| crystal | space group | case | functional | result |
|---|---|---|---|---|
| TlTiS2 | P63/mmc | - | r2SCAN | spin polarization of the current (negative for minority spin) 0.00 %; ħω_p (minimum over directions) 1.61 eV; largest principal value of the plasma frequency tensor 4.98 eV; ρλ product 16.3 10⁻¹⁶ Ω m²; ρ × λ (best axis) 11.6 10⁻¹⁶ Ω m²; ρλ figure of merit along the least favorable axis 79.9 10⁻¹⁶ Ω m² |
| BaBe3O4 | P-62c | temperature: 300, grain: 20 | r2SCAN | largest eigenvalue of κ_lat (r2SCAN, phonon BTE, T = 300 K) 17.80 W/mK; average LTC at room temperature excluding isotope scattering, from r2SCAN Boltzmann transport calculations 16.40 W/mK; four-phonon scattering rate of heat-carrying phonons normalized to their total rate at room temperature (Boltzmann equation, r2SCAN functional) 3.5 %; phonon mean free path at which the normalized cumulative κ_L reaches 0.5 (BTE with r2SCAN, T = 300 K) 43.9 nm; a-axis lattice thermal conductivity at room temperature (r2SCAN, phonon BTE) 17.80 W/mK; lattice thermal conductivity along the b axis at room temperature (BTE, r2SCAN) 17.80 W/mK |